Computed values

## (111) facet of MgO, hydroxylated to 13.1 bridging OH per nm², W atom (bonded to 6 F, and to O of the surface) of intact adsorbed WF6, coverage 1.09 per nm²
r2SCAN ΔSCF on r2SCAN+rVV10 geometries results
remark: its lab check passed, but had no case like this; its calibration, in a metal, may not carry over; at best metastable, as a reacted form is lower; a bond of the surface opens; less sure, as electrons probably drifted into a level that the hole pulls down; functionals disagree widely; less sure for a transition metal in a compound
W 4f7/2 core ionization energy (relative to the vacuum level of the surface with no adsorbate, calibrated using one experimental peak): 39.59 eV

## W(110)–amorphous SiO2–W(110) junction with O added at an areal density of 1.8 nm⁻², W atom (bonded to 1 O at 2.16 Å, 1 Si at 2.61 Å and 8 W at 2.65 to 3.25 Å; 2.0 Å from the defect's centre; in the electrode's outer plane) at an O vacancy (1.7 Å into the amorphous SiO2 from the electrode's outer plane) in a stack
LAK ΔSCF on r2SCAN geometries results
remark: atoms' shifts narrowly missed their lab check; one small model of the interface; the stack has a lower, rebuilt form
W 4f7/2 CEBE (zero at EF, scale calibrated to one measured line): 31.05 eV
shift in the tungsten 4f binding energy from its average in the interior of the electrode in the structure without the defect: -0.13 eV

## W(110) surface with a 1/2 ML (2×1) oxygen overlayer in threefold sites, surface W atom (bonded to H, O and 10 W; 1.2 Å below the adsorbate-free surface's top heavy atom) beside reacted EtSH (split into C2H5S (on W) and H (on W)), coverage 0.88 per nm²
PBEsol ΔSCF on r2SCAN+rVV10 geometries results
remark: its lab check passed, but had no case like this; other products may be lower
BE(W 4f7/2) relative to the Fermi edge with single-line experimental calibration: 31.52 eV
W 4f7/2 chemical shift referenced to the substrate's own W 4f7/2 line: 0.13 eV

## β-Si3N4 (10-10) surface without adsorbates, W atom (in F4W; bonded to 4 F, and to 2 N of the surface) of reacted WF6 (split into F4W (on N) and 2 × F (on Si)), coverage 0.76 per nm²
HSE06 ΔSCF on r2SCAN+rVV10 geometries results
remark: its lab check passed, but had no case like this; its calibration, in a metal, may not carry over; other products may be lower; less sure, as electrons probably drifted into a level that the hole pulls down; less sure for a transition metal in a compound
W 4f7/2 core ionization energy (relative to the vacuum level of the surface with no adsorbate, calibrated using one experimental peak): 42.35 eV

## bare Mo(110) slab, W atom (bonded to O and 4 Cl, and to 4 Mo of the surface) of intact adsorbed WOCl4, coverage 0.89 per nm²
r2SCAN ΔSCF on r2SCAN+rVV10 geometries results
remark: its lab check passed, but had no case like this; partly dissociated, with a bond stretched by over 18%; its calibration, in a metal, may not carry over; at best metastable, as a reacted form is lower; less sure for a transition metal in a compound
BE(W 4f7/2) relative to the Fermi edge with single-line experimental calibration: 31.77 eV

## (101)-oriented α-cristobalite SiO2 with a single-silanol surface concentration of 4.9 × 10¹⁴ cm⁻², W atom (in Cl3H2NW; bonded to N and 3 Cl, and to 2 O of the surface) of the adsorbed product of the step O-WCl4* + NH3 → O-WCl3(NH2)* + HCl (earlier: WCl5 binds at O-H and loses Cl as HCl), coverage 0.61 per nm²
PBEsol ΔSCF on r2SCAN+rVV10 geometries results
remark: its lab check passed, but had no case like this; its calibration, in a metal, may not carry over; the product may have lower forms; about the mean of a spin-split line; less sure for a transition metal in a compound
W 4f7/2 core ionization energy (relative to the vacuum level of the surface with no adsorbate, calibrated using one experimental peak): 40.13 eV